First-principles data

[DFT (PBEsol)] cubic AlP, vanadium-on-Al substitution, substitution level 1/27: total magnetization of the cell = 2 μ_B, largest atomic spin magnetic moment = 1.647 μ_B
[PBEsol+SOC] CaInO2Cl [C2/m], neutral In vacancy, 30-atom cell: total magnetization of the cell = 2.998 μ_B, largest atomic spin magnetic moment = 0.645 μ_B, maximum magnitude of the site-projected orbital moment = 0.007 μ_B
[r²SCAN+D3(BJ)-ATM] cubic BaZrO3 [Pm-3m], P substituting for O, 1 in 24: total magnetization of the cell = 1 μ_B, largest atomic spin magnetic moment = 0.466 μ_B
[hybrid DFT (HSE06)] NaN3 [R-3m], O substituting for N (4-fold site), 1 in 39: total magnetization of the cell = 1 μ_B, largest atomic spin magnetic moment = 0.250 μ_B
[PBE0] In₄GaAs₄Sb [Imm2, No. 44], neutral As vacancy defect (Vac_As) (site 2 of 4), cell size N_atoms = 30 (remark: doubtful): total magnetization of the cell = 0.500 μ_B, largest atomic spin magnetic moment = 0.071 μ_B
[r²SCAN+D3(BJ)-ATM] Hf₂Zr₂S₅Se₃ [P3m1, No. 156], As-on-S substitution (As_S) (site 5 of 5), substitution level 1/15: total magnetization of the cell = 1 μ_B, largest atomic spin magnetic moment = 0.396 μ_B
[hybrid DFT (HSE06)] wurtzite ZnSe [P6₃mc, No. 186], Fe-on-Zn substitution (Fe_Zn), 25% Fe doping: total magnetization of the cell = 3.998 μ_B, largest atomic spin magnetic moment = 3.561 μ_B
[DFT (LDA)] 2H-MoS₂ [P6₃/mmc, No. 194], Li-on-Mo substitution (Li_Mo), substitution level 1/8 (remark: doubtful): total magnetization of the cell = 0.364 μ_B, largest atomic spin magnetic moment = 0.072 μ_B
[vdW-DF-cx] Ba₃Y₂MoO₉ [P3̄m1, No. 164], neutral Y-on-Ba antisite (Y_Ba) (site 1 of 2), cell size N_atoms = 30 (remark: doubtful): total magnetization of the cell = 0.001 μ_B, largest atomic spin magnetic moment = 0.001 μ_B
[DFT (LDA)] K₂Na₂SSe [P4mm, No. 99], neutral K vacancy defect (Vac_K) (13-fold site), cell size N_atoms = 24: total magnetization of the cell = 1 μ_B, largest atomic spin magnetic moment = 0.170 μ_B
[PBEsol+SOC] GdVO₄ [I4₁/amd, No. 141], Pt-on-vanadium substitution (Pt_V), substitution level 1/6 (remark: doubtful): total magnetization of the cell = 42.76 μ_B, largest atomic spin magnetic moment = 6.746 μ_B, maximum magnitude of the site-projected orbital moment = 0.564 μ_B
[TM] TlAt [Fm3̄m, No. 225], neutral Tl-on-At antisite (Tl_At), cell size N_atoms = 32 (remark: doubtful: the moment doesn't fit the electron count, so bands are partly filled on this k-mesh): total magnetization of the cell = 1.88 μ_B, largest atomic spin magnetic moment = 0.229 μ_B
[r²SCAN+rVV10] CuCd₂GaS₄ [Cm, No. 8], Ge-on-Ga substitution (Ge_Ga), substitution level 1/4 (remark: doubtful): total magnetization of the cell = 0.333 μ_B, largest atomic spin magnetic moment = 0.057 μ_B
[DFT (r2SCAN)] eulytine (Bi₄Si₃O₁₂), Cu-on-Si substitution (Cu_Si), substitution level 1/6: total magnetization of the cell = 1 μ_B, largest atomic spin magnetic moment = 0.128 μ_B
[hybrid DFT (HSE06)] half-Heusler NbIrGe [F4̄3m, No. 216], neutral Nb vacancy defect (Vac_Nb), cell size N_atoms = 24 (remark: doubtful): total magnetization of the cell = 0.250 μ_B, largest atomic spin magnetic moment = 0.049 μ_B
[SCAN+rVV10] Ba3TiFe2O9 [P-3m1], neutral Li interstitial, 30-atom cell: total magnetization of the cell = 17 μ_B, largest atomic spin magnetic moment = 3.570 μ_B